Simulation summary

[GGA-PBEsol] Cd₄Se₃Te in No. 8, +3.38% shear strain between [010] and [100] (remark: doubtful: the gap is so narrow that the bands may be inverted): mean electron mass = 0.04 electron masses
[LDA] MgGeN₂ in No. 160: mean electron mass = 0.14 electron masses